{"compound": "non-crystalline In–Ga–Zn oxide with [In]:[Ga]:[Zn] = 3:2:1", "system": "Zn atom (bonded to 4 O at 1.91 to 2.15 Å), defect-free, quenched sample 3", "method": "r2SCAN", "remark": "such values missed their lab check; a learned potential made the glass", "⁶⁷Zn quadrupole coupling constant (C_Q) [MHz]": 29.8, "quadrupole asymmetry parameter η": 0.45}
{"compound": "non-crystalline In–Ga–Zn oxide with [In]:[Ga]:[Zn] = 2:1:3", "system": "Zn atom (bonded to 4 O; 2.37 Å from the defect) at interstitial H (charge -1; as a hydroxyl; nearest metals Zn at 2.3 Å, Zn at 2.4 Å, Zn at 2.5 Å, Zn at 2.6 Å and In at 2.8 Å)", "method": "r2SCAN", "remark": "such values missed their lab check; a learned potential made the glass; metals trap two of the electrons, and in HSE06 such forms are almost never as stable as charge +1; includes a lasting rearrangement of the glass", "⁶⁷Zn quadrupole coupling constant (C_Q) [MHz]": 25.1, "quadrupole asymmetry parameter η": 0.65}
{"compound": "a-GaZnO (Ga:Zn = 2:1)", "system": "Zn atom (bonded to 3 O and 1 H; to 4 O without the defect; 1.90 Å from the defect) at an O vacancy with one H 4.1 Å away (charge -1; as H on metal; the missing O was bonded to 2 Ga and 1 Zn; the metals nearest to the vacant site are Zn at 1.3 Å, Ga at 1.4 Å, Ga at 2.5 Å, Ga at 3.3 Å and Ga at 3.7 Å)", "method": "LAK on r²SCAN geometries", "remark": "such values missed their lab check; a learned potential made the glass; metals trap two of the electrons; includes a lasting rearrangement of the glass", "⁶⁷Zn quadrupole coupling constant (C_Q) [MHz]": 37.7}
{"compound": "a-GaZnO (Ga:Zn = 1:1)", "system": "Zn atom (bonded to 4 O; 2.45 Å from the defect) at interstitial H (charge -1; as a hydroxyl; nearest metals Zn at 2.4 Å, Ga at 2.4 Å, Zn at 2.4 Å, Zn at 2.6 Å and Ga at 3.2 Å)", "method": "LAK on r²SCAN geometries", "remark": "such values missed their lab check; a learned potential made the glass; metals trap two of the electrons; includes a lasting rearrangement of the glass", "⁶⁷Zn quadrupole coupling constant (C_Q) [MHz]": -22.6}
{"compound": "a-GaZnO (Ga:Zn = 1:5)", "system": "Zn atom (bonded to 4 O at 1.89 to 2.05 Å), defect-free, quenched sample 3", "method": "HSE06 on r²SCAN geometries", "remark": "such values missed their lab check; a learned potential made the glass", "⁶⁷Zn quadrupole coupling constant (C_Q) [MHz]": -16.8}
{"compound": "a-InZnO (In:Zn = 1:3)", "system": "Zn atom (bonded to 3 O; to 4 O without the defect; 3.00 Å from the defect) at an O vacancy holding two H (charge +2; as one H on metal and a hydroxyl; the missing O was bonded to 1 In and 3 Zn; nearest metals In at 1.9 Å, Zn at 2.2 Å, Zn at 2.2 Å, Zn at 2.3 Å and In at 3.3 Å)", "method": "HSE06 on r²SCAN geometries", "remark": "such values missed their lab check; a learned potential made the glass", "⁶⁷Zn quadrupole coupling constant (C_Q) [MHz]": 43.1}
{"compound": "non-crystalline In–Ga–Zn oxide with [In]:[Ga]:[Zn] = 10:1:1", "system": "Zn atom (bonded to 4 O and 1 H; to 5 O without the defect; 1.87 Å from the defect) at an O vacancy with one H 3.6 Å away (charge -1; as H on metal; the missing O was bonded to 3 In and 1 Zn; the metals nearest to the vacant site are In at 1.7 Å, In at 2.0 Å, In at 2.3 Å, In at 3.5 Å and In at 3.9 Å)", "method": "r2SCAN", "remark": "such values missed their lab check; a learned potential made the glass; it may ionize in a larger cell; metals trap two of the electrons, and in HSE06 such forms are almost never as stable as charge +1", "⁶⁷Zn quadrupole coupling constant (C_Q) [MHz]": 12.3, "quadrupole asymmetry parameter η": 0.69}
{"compound": "a-GaZnO (Ga:Zn = 1:2)", "system": "Zn atom (bonded to 4 O; 3.97 Å from the defect) at an O vacancy with one H 3.9 Å away (charge -1; as H on metal; the missing O was bonded to 4 Zn; the metals nearest to the vacant site are Zn at 1.6 Å, Zn at 1.8 Å, Zn at 1.9 Å, Zn at 2.1 Å and Zn at 2.9 Å)", "method": "HSE06 on r²SCAN geometries", "remark": "such values missed their lab check; a learned potential made the glass; it may ionize in a larger cell; metals trap two of the electrons, and in HSE06 such forms are almost never as stable as charge +1", "⁶⁷Zn quadrupole coupling constant (C_Q) [MHz]": 22.9}
{"compound": "non-crystalline In–Ga–Zn oxide with [In]:[Ga]:[Zn] = 1:4:1", "system": "Zn atom (bonded to 4 O at 1.92 to 2.00 Å), defect-free, quenched sample 5", "method": "r2SCAN", "remark": "such values missed their lab check; a learned potential made the glass", "⁶⁷Zn quadrupole coupling constant (C_Q) [MHz]": 12.6, "quadrupole asymmetry parameter η": 0.70}
{"compound": "a-InZnO (In:Zn = 1:5)", "system": "Zn atom (neighbours O at 1.94, 1.96 and 1.97 Å; H at 1.63 Å; nearest metal Zn at 2.73 Å; 1.63 Å from the defect) at interstitial H (charge -1; as H on metal; nearest metals Zn at 1.6 Å, Zn at 1.6 Å, Zn at 2.6 Å, Zn at 2.7 Å and Zn at 2.9 Å)", "method": "r2SCAN", "remark": "such values missed their lab check; a learned potential made the glass; the structure isn't a minimum in HSE06; usually not the lowest form at this charge; includes a lasting rearrangement of the glass", "⁶⁷Zn quadrupole coupling constant (C_Q) [MHz]": 20.0, "quadrupole asymmetry parameter η": 0.71}
{"compound": "non-crystalline In–Ga–Zn oxide with [In]:[Ga]:[Zn] = 2:1:2", "system": "Zn atom (bonded to 5 O; to 4 O without the defect; 3.80 Å from the defect) at an O vacancy (charge +2; the missing O was bonded to 3 In; nearest metals In at 2.3 Å, In at 2.4 Å, In at 2.5 Å, Zn at 3.2 Å and In at 3.4 Å)", "method": "r2SCAN", "remark": "such values missed their lab check; a learned potential made the glass; includes a lasting rearrangement of the glass", "⁶⁷Zn quadrupole coupling constant (C_Q) [MHz]": 20.5, "quadrupole asymmetry parameter η": 0.41}
{"compound": "non-crystalline In–Ga–Zn oxide with [In]:[Ga]:[Zn] = 1:3:6", "system": "Zn atom (bonded to 5 O at 1.93 to 2.41 Å), defect-free, quenched sample 6", "method": "r2SCAN", "remark": "such values missed their lab check; a learned potential made the glass", "⁶⁷Zn quadrupole coupling constant (C_Q) [MHz]": 18.0, "quadrupole asymmetry parameter η": 0.71}
{"compound": "a-InZnO (In:Zn = 2:1)", "system": "Zn atom (bonded to 4 O; to 5 O without the defect; 2.47 Å from the defect) at an O vacancy holding two H (charge +2; as one H on metal and a hydroxyl; the missing O was bonded to 1 In and 2 Zn; nearest metals Zn at 1.7 Å, In at 2.1 Å, Zn at 2.5 Å, In at 3.4 Å and In at 3.5 Å)", "method": "LAK on r²SCAN geometries", "remark": "such values missed their lab check; a learned potential made the glass; the sign means little, as η is near 1", "⁶⁷Zn quadrupole coupling constant (C_Q) [MHz]": 26.5}
{"compound": "amorphous In-Ga-Zn oxide (In:Ga:Zn = 1:3:2)", "system": "Zn atom (bonded to 4 O; 3.99 Å from the defect) at an O vacancy with one H 2.6 Å away (charge -1; as H on metal; the missing O was bonded to 1 Ga and 3 Zn; the metals nearest to the vacant site are Ga at 1.5 Å, Zn at 1.7 Å, Zn at 1.8 Å, Zn at 3.0 Å and Ga at 3.3 Å)", "method": "r2SCAN", "remark": "such values missed their lab check; a learned potential made the glass; metals trap two of the electrons, and in HSE06 such forms are almost never as stable as charge +1", "⁶⁷Zn quadrupole coupling constant (C_Q) [MHz]": 23.6, "quadrupole asymmetry parameter η": 0.77}
{"compound": "non-crystalline In–Ga–Zn oxide with [In]:[Ga]:[Zn] = 3:1:2", "system": "Zn atom (bonded to 4 O; 3.92 Å from the defect) at interstitial H (charge -1; as H on metal; nearest metals In at 1.8 Å, Zn at 2.0 Å, Ga at 2.7 Å, In at 2.8 Å and Zn at 2.9 Å)", "method": "LAK on r²SCAN geometries", "remark": "such values missed their lab check; a learned potential made the glass; usually not the lowest form at this charge; includes a lasting rearrangement of the glass", "⁶⁷Zn quadrupole coupling constant (C_Q) [MHz]": -20.3}
{"compound": "amorphous InGaZnO4", "system": "Zn atom (neighbours O at 2.08, 2.13, 2.15 and 2.15 Å; H at 1.58 Å; nearest metal Zn at 2.73 Å; 1.58 Å from the defect) at an O vacancy with one H 2.7 Å away (charge -1; as H on metal; the missing O was bonded to 1 In and 3 Zn; the metals nearest to the vacant site are In at 1.4 Å, Zn at 2.2 Å, Zn at 2.4 Å, Zn at 3.0 Å and In at 3.2 Å)", "method": "r2SCAN", "remark": "such values missed their lab check; a learned potential made the glass; metals trap two of the electrons, and in HSE06 such forms are almost never as stable as charge +1; includes a lasting rearrangement of the glass", "⁶⁷Zn quadrupole coupling constant (C_Q) [MHz]": -23.4, "quadrupole asymmetry parameter η": 0.82}
{"compound": "non-crystalline In–Ga–Zn oxide with [In]:[Ga]:[Zn] = 1:2:1", "system": "Zn atom (bonded to 5 O at 1.96 to 2.33 Å), defect-free, quenched sample 6", "method": "HSE06 on r²SCAN geometries", "remark": "such values missed their lab check; a learned potential made the glass", "⁶⁷Zn quadrupole coupling constant (C_Q) [MHz]": 10.0}
{"compound": "amorphous In-Ga-Zn oxide (In:Ga:Zn = 5:1:3)", "system": "Zn atom (bonded to 4 O; 3.76 Å from the defect) at an O vacancy holding one H (charge +1; as H on metal; the missing O was bonded to 4 In; nearest metals In at 2.0 Å, In at 2.0 Å, In at 2.3 Å, In at 3.6 Å and In at 3.6 Å)", "method": "r2SCAN", "remark": "such values missed their lab check; a learned potential made the glass; the sign means little, as η is near 1", "⁶⁷Zn quadrupole coupling constant (C_Q) [MHz]": 19.1, "quadrupole asymmetry parameter η": 0.96}
{"compound": "a-InZnO (In:Zn = 1:1)", "system": "Zn atom (bonded to 5 O at 1.98 to 2.17 Å), defect-free, quenched sample 6", "method": "HSE06 on r²SCAN geometries", "remark": "such values missed their lab check; a learned potential made the glass", "⁶⁷Zn quadrupole coupling constant (C_Q) [MHz]": 21.6}
{"compound": "non-crystalline In–Ga–Zn oxide with [In]:[Ga]:[Zn] = 3:1:1", "system": "Zn atom (bonded to 4 O; 3.91 Å from the defect) at interstitial H (charge -1; as H on metal; nearest metals In at 1.9 Å, In at 2.2 Å, Ga at 2.8 Å, Zn at 2.9 Å and In at 2.9 Å)", "method": "HSE06 on r²SCAN geometries", "remark": "such values missed their lab check; a learned potential made the glass; usually not the lowest form at this charge", "⁶⁷Zn quadrupole coupling constant (C_Q) [MHz]": 29.7}
{"compound": "a-InZnO (In:Zn = 1:2)", "system": "Zn atom (bonded to 4 O; 3.71 Å from the defect) at an O vacancy holding one H (charge +1; as H on metal; the missing O was bonded to 4 Zn; nearest metals Zn at 1.9 Å, Zn at 1.9 Å, Zn at 2.0 Å, Zn at 2.5 Å and Zn at 3.5 Å)", "method": "r2SCAN", "remark": "such values missed their lab check; a learned potential made the glass", "⁶⁷Zn quadrupole coupling constant (C_Q) [MHz]": 17.2, "quadrupole asymmetry parameter η": 0.11}